crystal	symmetry	theory	formation energy per atom [eV atom⁻¹]
Al3Ga5AsSb7	No. 25	LDA	-0.2